r2SCAN meta-GGA predicts that C on O's site with added F near the interface of amorphous SiO2 on amorphous InGaZnO4 (1.7 Å into the amorphous InGaZnO4 from interface 1) (remark: one site in one model; a metastable level in HSE06; the glass itself may hold the carrier; includes a wider rearrangement of the stack; the same calculation in HSE06 missed its lab check) has a (+2/+1) charge transition level above the a-InGaZnO₄ VBM of 1.17 eV.